Calculated properties

r2SCAN-D4/SMD//B3LYP-D4 with no outer waters run on aqueous ligand substitution [Ru(H2O)6]³⁺ + C6H15NO3 → [Ru(C6H15NO3)(H2O)3]³⁺ + 3 H2O, ligand, in any protonation state: triethanolamine (remark: the same calculation in ωB97M-V/SMD missed its lab check; the method's mean absolute error on like measurements is 8.8 log units) finished: log10 of the complex formation constant at 25 °C = 20.9
PBE0-D3(BJ)/SMD//B3LYP-D4 with no outer waters run on anation of aqueous [NiF2(H2O)4] by F⁻ to give [NiF3(H2O)3]⁻ and H2O (remark: the same calculation in ωB97M-V/SMD missed its lab check; the method's mean absolute error on like measurements is 8.8 log units) finished: log10 of the complex formation constant at 25 °C = 7.7
PBE0-D3(BJ)/SMD//B3LYP-D4 with no outer waters run on formation of [Pb(HO2)3]⁻ from [Pb(HO2)(H2O2)(OH)] and HO2⁻ in aqueous solution with release of H2O, ligand, in any protonation state: peroxide (remark: the same calculation in ωB97M-V/SMD missed its lab check; the method's mean absolute error on like measurements is 8.8 log units) finished: log10 of the complex formation constant at 25 °C = 10.9
ωB97M-V/SMD//B3LYP-D4 with no outer waters run on [La(H2O)9]^3+ + SO4^2- = [La(SO4)(H2O)7]^+ + 2 H2O (aqueous), ligand, in any protonation state: sulfate (remark: this method missed its lab check; the method's mean absolute error on like measurements is 8.1 log units) finished: log10 of the complex formation constant at 25 °C = 10.6, standard Gibbs free energy of reaction at 25 °C = -60.7 kJ/mol
r2SCAN-D4/SMD//B3LYP-D4 with 12 explicit outer waters run on aqueous complex formation ([Pd(H2O)4]^2+ + C2H3O2^- = [Pd(C2H3O2)(H2O)3]^+ + H2O), ligand, in any protonation state: acetate (remark: the same calculation in ωB97M-V/SMD missed its lab check; the method's mean absolute error on like measurements is 1.9 log units; a structure keeps a stray imaginary mode) finished: log10 of the complex formation constant at 25 °C = 7.0
PBE0-D3(BJ)/SMD//B3LYP-D4 with no outer waters run on ligand exchange reaction [Zn(H2O)6]²⁺ + C2H3N3 → [Zn(C2H3N3)(H2O)5]²⁺ + H2O in water, ligand, in any protonation state: 1,2,4-triazole (remark: the same calculation in ωB97M-V/SMD missed its lab check; the method's mean absolute error on like measurements is 8.8 log units) finished: log10 of the complex formation constant at 25 °C = 1.8
r2SCAN-D4/SMD//B3LYP-D4 with no outer waters run on anation of [La(H2O)9]³⁺ by C2H4NO2⁻ in aqueous medium to yield [La(C2H4NO2)(H2O)8]²⁺ and H2O, ligand, in any protonation state: glycinate (remark: the same calculation in ωB97M-V/SMD missed its lab check; the method's mean absolute error on like measurements is 8.8 log units) finished: log10 of the complex formation constant at 25 °C = 6.5
ωB97M-V/SMD//B3LYP-D4 with no outer waters run on ligand substitution [Pt(H2O)4]²⁺ + SO4²⁻ ⇄ [Pt(SO4)(H2O)3]⁰ + H2O in aqueous medium, ligand, in any protonation state: sulfate (remark: this method missed its lab check; the method's mean absolute error on like measurements is 8.1 log units) finished: log10 of the complex formation constant at 25 °C = 15.4, standard Gibbs free energy of reaction at 25 °C = -88.0 kJ/mol
ωB97M-V/SMD//B3LYP-D4 with no outer waters run on the aqueous equilibrium [Fe(NH3)2(H2O)4]²⁺ + NH3 ⇌ [Fe(NH3)3(H2O)3]²⁺ + H2O (remark: this method missed its lab check; the method's mean absolute error on like measurements is 8.1 log units) finished: log10 of the complex formation constant at 25 °C = 3.7, standard Gibbs free energy of reaction at 25 °C = -21.0 kJ/mol
ωB97M-V/C-PCM//B3LYP-D4 with no outer waters run on the aqueous equilibrium [Mn(H2O)6]²⁺ + C6H5N3 ⇌ [Mn(C6H5N3)(H2O)5]²⁺ + H2O, ligand, in any protonation state: benzotriazole (remark: the same calculation in ωB97M-V/SMD missed its lab check) finished: log10 of the complex formation constant at 25 °C = -0.1
r2SCAN-D4/SMD//B3LYP-D4 with 12 explicit outer waters run on ligand exchange reaction [Ni(H2O)6]²⁺ + CH4N2S → [Ni(CH4N2S)(H2O)5]²⁺ + H2O in water, ligand, in any protonation state: thiourea (remark: the same calculation in ωB97M-V/SMD missed its lab check; the method's mean absolute error on like measurements is 1.9 log units; a structure keeps a stray imaginary mode) finished: log10 of the complex formation constant at 25 °C = 2.5
r2SCAN-D4/SMD//B3LYP-D4 with 12 explicit outer waters run on [Al(H2O)6]^3+ + C2O4^2- = [Al(C2O4)(H2O)4]^+ + 2 H2O (aqueous), ligand, in any protonation state: oxalate (remark: the same calculation in ωB97M-V/SMD missed its lab check; the method's mean absolute error on like measurements is 1.9 log units) finished: log10 of the complex formation constant at 25 °C = 12.4
PBE0-D3(BJ)/SMD//B3LYP-D4 with no outer waters run on ligand substitution [Co(H2O)6]³⁺ + C5H7O2⁻ → [Co(C5H7O2)(H2O)4]²⁺ + 2 H2O in water, ligand, in any protonation state: acetylacetonate (remark: the same calculation in ωB97M-V/SMD missed its lab check; the method's mean absolute error on like measurements is 8.8 log units; a ligand is largely a radical, so the oxidation state is only formal) finished: log10 of the complex formation constant at 25 °C = 38.8
r2SCAN-D4/SMD//B3LYP-D4 with no outer waters run on aqueous complex formation ([Co(H2O)6]^2+ + H3SiO4^- = [Co(H3SiO4)(H2O)5]^+ + H2O), ligand, in any protonation state: silicate (remark: the same calculation in ωB97M-V/SMD missed its lab check; the method's mean absolute error on like measurements is 8.8 log units) finished: log10 of the complex formation constant at 25 °C = 10.5
DLPNO-CCSD(T)/CBS//B3LYP-D4 plus ωB97M-V/SMD solvation with no outer waters run on [In(H2O)6]³⁺ + C3H10N2 ⇌ [In(C3H11N2)(OH)(H2O)4]³⁺ + H2O in water, ligand, in any protonation state: 1,3-diaminopropane (remark: the same calculation in ωB97M-V/SMD missed its lab check; the method's mean absolute error on like measurements is 9.5 log units) finished: log10 of the complex formation constant at 25 °C = 15.3
r2SCAN-D4/SMD//B3LYP-D4 with 12 explicit outer waters run on anation of [Ga(H2O)6]³⁺ by C2H2N3⁻ in aqueous medium to yield [Ga(C2H3N3)(OH)(H2O)4]²⁺ and H2O, ligand, in any protonation state: 1,2,4-triazole (remark: the same calculation in ωB97M-V/SMD missed its lab check; the method's mean absolute error on like measurements is 1.9 log units) finished: log10 of the complex formation constant at 25 °C = 8.2
ωB97M-V/SMD//B3LYP-D4 with no outer waters run on the aqueous equilibrium [RuF4(H2O)2] + F⁻ ⇌ [RuF5(H2O)]⁻ + H2O (remark: this method missed its lab check; the method's mean absolute error on like measurements is 8.1 log units) finished: log10 of the complex formation constant at 25 °C = 16.6, standard Gibbs free energy of reaction at 25 °C = -94.6 kJ/mol
PBE0-D3(BJ)/SMD//B3LYP-D4 with 12 explicit outer waters run on the aqueous equilibrium [MnCl(H2O)5]²⁺ + Cl⁻ ⇌ [MnCl2(H2O)4]⁺ + H2O (remark: the same calculation in ωB97M-V/SMD missed its lab check; the method's mean absolute error on like measurements is 2.2 log units) finished: log10 of the complex formation constant at 25 °C = -1.4
ωB97M-V/SMD//B3LYP-D4 with no outer waters run on reaction [FeCl2(H2O)4]⁺ + Cl⁻ ⇌ [FeCl3(H2O)3] + H2O in aqueous solution (remark: this method missed its lab check; the method's mean absolute error on like measurements is 8.1 log units) finished: log10 of the complex formation constant at 25 °C = 9.9, standard Gibbs free energy of reaction at 25 °C = -56.7 kJ/mol
ωB97M-V/SMD//B3LYP-D4 with 12 explicit outer waters plus a DLPNO-CCSD(T) correction found without them run on the aqueous equilibrium [Ga(C2H4NO2)(H2O)4]²⁺ + C2H4NO2⁻ ⇌ [Ga(C2H4NO2)2(H2O)2]⁺ + 2 H2O, ligand, in any protonation state: glycinate (remark: the same calculation in ωB97M-V/SMD missed its lab check; the method's mean absolute error on like measurements is 2.3 log units) finished: log10 of the complex formation constant at 25 °C = 10.5
ωB97M-V/SMD//B3LYP-D4 with 12 explicit outer waters run on [Ni(C2H7NO)(H2O)4]²⁺ + C2H7NO = [Ni(C2H7NO)2(H2O)2]²⁺ + 2 H2O (aqueous), ligand, in any protonation state: ethanolamine (remark: this method missed its lab check; the method's mean absolute error on like measurements is 1.8 log units) finished: log10 of the complex formation constant at 25 °C = 3.4, standard Gibbs free energy of reaction at 25 °C = -19.3 kJ/mol
r2SCAN-D4/SMD//B3LYP-D4 with 12 explicit outer waters run on the aqueous equilibrium [Ga(NH3)(H2O)5]³⁺ + NH3 ⇌ [Ga(NH3)2(H2O)4]³⁺ + H2O (remark: the same calculation in ωB97M-V/SMD missed its lab check; the method's mean absolute error on like measurements is 1.9 log units) finished: log10 of the complex formation constant at 25 °C = 3.8
LC-ωPBE-D3(BJ)/SMD//B3LYP-D4 with no outer waters run on anation of [Co(H2O)6]³⁺ by H3SiO4⁻ in aqueous medium to yield [Co(H3SiO4)(H2O)5]²⁺ and H2O, ligand, in any protonation state: silicate (remark: the same calculation in ωB97M-V/SMD missed its lab check; the method's mean absolute error on like measurements is 8.8 log units) finished: log10 of the complex formation constant at 25 °C = 21.2
PBE0-D3(BJ)/SMD//B3LYP-D4 with 12 explicit outer waters run on the aqueous equilibrium [Pb(HO2)(H2O2)(OH)(H2O)] + HO2⁻ ⇌ [Pb(HO2)3(H2O)]⁻ + H2O, ligand, in any protonation state: peroxide (remark: the same calculation in ωB97M-V/SMD missed its lab check; the method's mean absolute error on like measurements is 2.2 log units) finished: log10 of the complex formation constant at 25 °C = 1.5